FeTeO3F [P2_1/c] by PBEsol+DMFT (remark: not the ground state) -> largest screened d-shell local moment in the paramagnetic phase 4.743 μ_B, largest instantaneous d-shell magnetic moment 4.767 μ_B
WVNbTa [F-43m], (110) face, film 9.0 angstroms in thickness by r²SCAN+SOC -> E_surf 2.67 J/m2
Sn8Ge7Si [P1], Al-for-Sn substitution (site 3 of 8), 1 out of 16 by GGA-PBEsol -> D(E) averaged from about 0.4 eV below to about 0.4 eV above EF 0.146 states/eV per atom
Hg4CdS2Se3 [I-4m2], (100) face, film 6.4 angstroms in thickness by LDA (remark: doubtful: it includes the strain energy of another functional's geometry) -> E_surf 0.44 J/m2
IrRh2NiAl4 [R-3m] by HISS -> D(E) averaged from about 0.2 eV below to about 0.2 eV above EF 0.441 states/eV per atom
Y4N2STe2 [C2/m], neutral H at an interstitial site, supercell of 27 atoms by GGA-PBEsol (remark: doubtful) -> total magnetic moment per cell 0.205 μ_B, maximum local spin moment 0.011 μ_B
Zn7V [Fm-3m], Mo-for-vanadium substitution, 1 out of 4 by HSE (remark: doubtful: it includes the strain energy of another functional's geometry) -> substitutional energy -0.09 eV
Cm3CdO4 [R-3m], neutral Cm-for-Cd substitution, supercell of 32 atoms by HSE12 -> total magnetic moment per cell 7.341 μ_B, maximum local spin moment 6.574 μ_B
GeSSe [Pmm2], freestanding sheet, thickness of 2 layers by LDA (remark: doubtful: the smearing may have much effect on the result) -> conduction band minimum below the vacuum level 4.41 eV
double perovskite AuAgCs2Cl6 [I4/mmm], (100) face, film 14.4 angstroms in thickness by HSE -> ionisation energy 6.98 eV
Co4RhTi5 [P4/mmm] by GGA-PBEsol -> minimum optical phonon frequency ω_min at the Γ point (imaginary modes negative) 57.82 cm-1
Ta3MoS7Se [R3m], neutral N interstitial, 36-atom cell by r²SCAN+D3(BJ) -> D(E) averaged from about 0.4 eV below to about 0.4 eV above EF 0.350 states/eV per atom
TaMo2BC [Pmc21] by GGA-PBEsol -> average volume per atom 11.4 Å^3/atom
BiZnBa2Sb [Cmc2_1] by HSE -> mixing energy relative to Ba2ZnBi2 and Ba2ZnSb2 in the Cmc21 structure -0.585 meV per atom
Zr5V2C2N5 [P1], neutral N vacancy (site 3 of 5), 28-atom cell, from the pure elements by r²SCAN+rVV10 (remark: doubtful: the cells may differ in a second way, such as a distortion that only some of them made, so their differences needn't come from the stated change) -> E_f 3.74 eV
Cu3KRb2P2 [R-3m] by GGA-PBEsol -> θD from the mean sound velocity 179.1 K